First-principles data

| compound | space group | system | method | remark | relative change in volume per atom [%] |
|---|---|---|---|---|---|
| B20 MnSi | P213 | Zn substituting for Si, 25% Zn | PBEsol | doubtful | 3.656 |